Simulation summary

crystal	system	functional	ground-state multiplicity
gaseous WCl5(thf)⁺	cation of: pentachloro(tetrahydrofuran)tungsten	ωB97M-V//ωB97X-D3(BJ)	1